First-principles data

Q: What does r²SCAN ΔSCF on r²SCAN+rVV10 geometries give for an O atom (bonded to O and 3 Hf of the surface) of adsorbed atomic O on fluorinated (-111) face of monoclinic-phase HfO2 carrying 18.3 fluorine atoms per square nanometer (adsorbate coverage of 0.76 per nm²) (remark: its lab check passed, but had no case like this; the surface is metastable, as it has a lower form; a bond of the surface opens; less sure, as electrons probably drifted into a level that the hole pulls down)?
A: The O 1s BE (vs. E_vac of the adsorbate-free surface, one-point calibration to experiment) is 540.37 eV, the O 1s chemical shift referenced to the substrate's own O 1s line is 2.53 eV and the relaxation contribution to the O 1s chemical shift with respect to the substrate peak is -0.05 eV.